Calculated properties

Task: estimate the HISS result for NbNiSi (space group Imma).
Answer: density of states within about 0.4 eV of the Fermi level 0.430 states/eV per atom

Q: What does r2SCAN meta-GGA give for a neutral Co vacancy defect (site 1 of 2) in tetragonal Co$_2$NiCu (space group I$\bar{4}$m2) (32 atoms/cell)?
A: The density of states within about 0.4 eV of the Fermi level is 0.828 states/eV per atom, the spin polarisation near the Fermi level is -66.50 %, the net spin moment of the cell is 33.74 μB and the largest spin moment on one atom is 2.090 μB.

Task: estimate the PET-OMat-S+D3(BJ) (machine-learned potential) result for In5Ga3S8 (space group Cm).
Answer: bulk modulus 31 GPa

Q: What does DFT (PBEsol) give for Nb incorporated on the Zr sublattice in tetragonal Sc$_3$ZrSn$_2$ (space group P$\bar{4}$m2) (1 out of 4)?
A: The substitution energy is 0.5 eV.

Task: estimate the DFT-LDA result for a neutral Sn vacancy defect in orthorhombic ordered Sn$_{0.125}$Ge$_{0.625}$Si$_{0.25}$ (space group Pmm2) (pure-element reservoirs, 32-atom supercell) (remark: doubtful: it includes the strain energy of another functional's geometry).
Answer: defect formation energy 2.8 eV

Task: estimate the HSE03 result for a film, in (010) orientation, of SrAg$_2$In$_5$ (~12 Å thick, indexed on the ordered crystal's axes).
Answer: density of states within about 0.2 eV of the Fermi level 0.344 states/eV per atom

Task: estimate the vdW-DF3-opt1 result for a neutral Li interstitial defect in monoclinic ordered Mg$_{0.5}$Hg$_{0.5}$SnTe$_2$ (space group P2/m) (pure-element reservoirs, 32-atom supercell) (remark: doubtful: it includes the strain energy of another functional's geometry).
Answer: defect formation energy -0.9 eV

Task: estimate the MACE-MPA-0 (machine-learned potential) result for orthorhombic ordered ScCo$_2$Mg$_{0.5}$Zn$_{0.5}$ (space group Amm2).
Answer: bulk modulus 120 GPa

Task: estimate the HSE06 hybrid DFT result for the (11-20) surface of HgZn2Se2Te (space group P3m1) (6.3 Å film).
Answer: calculated band gap 2.1 eV

Q: What does r2SCAN meta-GGA give for tetragonal Mg$_2$ZrPb (space group P4/mmm)?
A: The lattice constant a is 4.408 Å, the lattice constant c is 4.532 Å, the density is 6.543 g/cm³, the mean distance to the nearest neighbour is 3.117 Å and the mean distance from Zr to its 12 nearest neighbours is 3.147 Å.

Q: What does HSE06+D3 give for a freestanding sheet of triclinic ReSTe (space group P$\bar{1}$) (layer count 1)?
A: The calculated band gap is 1.7 eV.

Task: estimate the HSE06 hybrid DFT result for a film, in (010) orientation, of SrYAuSe$_3$ (~8 Å thick, indexed on the ordered crystal's axes).
Answer: ionization potential 6.1 eV

Task: estimate the optB86b-vdW+SOC result for the (11-20) surface of CeAl2Ge2 (space group P-3m1) (8.5 Å film) (remark: doubtful).
Answer: net moment 0.2 μB per atom

Task: estimate the SevenNet-0 (machine-learned potential) result for monoclinic PdFe$_5$Pt (space group Cm).
Answer: energy of formation -0.2 eV per atom

Q: What does OFR2 give for Au incorporated on the Pt sublattice (11-fold site) in trigonal Pt$_2$Ge (space group P31m) (1 out of 18) (remark: doubtful: it includes the strain energy of another functional's geometry)?
A: The substitution energy is 0.4 eV.

Q: What does r2SCAN+rVV10 give for monoclinic Mo$_2$As$_3$ (100) (space group P2$_1$/m) (film thickness 12.0 Å)?
A: The work function is 5.2 eV.